DFT results

compound  space group  case  method  result
BeMgO<sub>4</sub>Zn<sub>2</sub>  I-42m  -  DFT-r2SCAN  net moment 0.00 μB/atom
BiTe<sub>2</sub>Y<sub>2</sub>  P4/nmm  -  r2SCAN+rVV10  computed band gap 0.00 eV
LiZrSe2  P63/mmc  -  DFT-r2SCAN  energy of formation -1.57 eV/atom
Mn2PtO6  P21212  -  PBEsol+DMFT at 600 K with no U on the anions, paramagnetic, at long wavelengths  long-wave refractive index by DMFT 3.28
As<sub>2</sub>Ga<sub>4</sub>S<sub>3</sub>  Cmc2<sub>1</sub>  -  DFT-HSE06  computed band gap 2.76 eV
HfO<sub>6</sub>Pb<sub>2</sub>Sn  R3  -  DFT-HSE06  computed band gap 3.98 eV
Be<sub>2</sub>P<sub>2</sub>SeSi  I-4m2  -  r2SCANh  volume 16.8 Å³/atom
BBe<sub>2</sub>CuSe<sub>4</sub>  I-42m  carriers: electrons  PBEsol, with the gap widened to HSE06's  electronic permittivity with the gap widened to HSE06's 6.7; static permittivity with the gap widened to HSE06's 8.2
Sc3InTe6  R3  temperature: 900, bands: hse06, carriers: holes, doping: 19  AMSET without the carriers' screening of phonons (r2SCAN's bands fitted to HSE06's, with spin-orbit coupling)  Seebeck coefficient with 10¹⁹ holes per cm³ at 900 K by AMSET 256 μV/K; peak power factor with holes at 900 K by AMSET 11.2 μW/(cm K²); peak power factor with holes at 900 K by AMSET along the best axis 11.6 μW/(cm K²); ratio of the best axis's peak power factor with holes at 900 K by AMSET to the worst axis's at that doping 1.1; peak figure of merit with holes at 900 K for an assumed lattice 0.58
Au<sub>2</sub>Na<sub>2</sub>Zn  I4/mmm  -  DFT-r2SCAN  mean ε2 of the transitions between bands from 800 to 2500 nm 0.1; mean absorption of a small sphere in water from 700 to 1350 nm 32.7 μm² per μm³; mean absorption of a small sphere in water from 400 to 700 nm 6.3 μm² per μm³
FSbSe<sub>2</sub>Sr  Pca2<sub>1</sub>  -  r2SCAN+rVV10  energy of formation -1.93 eV/atom
Ge<sub>2</sub>Mg<sub>2</sub>NiZn  P-4m2  spin-orbit: if heavy  DFT-r2SCAN  phonon-limited resistivity at 300 K along the best direction in r2SCAN, with any correction for spin-orbit coupling 10.94 μΩ cm; ratio of the highest to the lowest resistivity by direction in r2SCAN, with any correction for spin-orbit coupling 1.82; phonon-limited resistivity at 77 K by Ziman's formula in r2SCAN, with any correction for spin-orbit coupling 2.04 μΩ cm; rise of the phonon-limited resistivity with temperature at 300 K in r2SCAN, with any correction for spin-orbit coupling 0.362 % per K; Drude lifetime of the electrons at 300 K in r2SCAN, with any correction for spin-orbit coupling 14.6 fs; plasma energy in r2SCAN, with any correction for spin-orbit coupling 5.11 eV